compound  case  functional  remark  log10 of the desorption rate constant in s⁻¹ at 200 °C  log10 of the desorption rate constant in s⁻¹ at 300 °C  log10 of the desorption rate constant in s⁻¹ at 400 °C
WI3 adsorbed on W(110)  -  detailed balance with unit sticking on rev-vdW-DF2  this method missed its lab check on binding energies; a bond is so stretched that an adsorbate may be little more than its pieces; some starts fell apart, so it may be short-lived  -59.4  -45.9  -36.3
SiClF3/MoSi2(110) (tetragonal phase, Mo/Si-terminated)  -  detailed balance with unit sticking on rev-vdW-DF2  this method missed its lab check on binding energies  11.5  12.2  12.6
AlH2(iPr-amd) adsorbed on Co(0001)  iPr-amd: N,N'-diisopropylacetamidinate  detailed balance with unit sticking on optB88-vdW//rev-vdW-DF2  the same calculation in rev-vdW-DF2 missed its lab check on binding energies  -2.7  1.2  4.0
SiBr3I adsorbed on Si-terminated TiSi(210) (axes b < c < a)  -  detailed balance with unit sticking on rev-vdW-DF2  this method missed its lab check on binding energies; some starts fell apart, so it may be short-lived  7.5  9.1  10.2